DFT results

Formula  Case  Method  Remark  Result
HF-induced scission of the Ge–O linkage of GeH<sub>3</sub>-OH in the aqueous phase  3 further explicit waters, etchant at 1 mol/L, associative path  LC-ωPBE-D3(BJ)/SMD//B3LYP-D4  this method missed its lab check  Gibbs energy of the reactant complex relative to the separated reactants (25 °C) 15.0 kJ/mol; Gibbs energy of the product complex relative to the separated reactants (25 °C) 14.9 kJ/mol
Al<sub>2</sub>O<sub>3</sub> on (0001) 4H-SiC  O atom (bonded to 1 Si at 1.72 Å and 2 Al at 1.87 to 1.96 Å; 2.3 Å from the defect's centre; 0.9 Å into the amorphous Al2O3 from the interface at the Si face (0001) of 4H-SiC) at an O vacancy (charge 0; 2.9 Å into the amorphous Al2O3 from the interface at the Si face (0001) of 4H-SiC) in a stack  HSE06 ΔSCF  atoms' shifts narrowly missed their lab check; one small model of the interface  core-level O 1s binding-energy shift (relative to the mean line inside the amorphous Al2O3 without the defect) -0.07 eV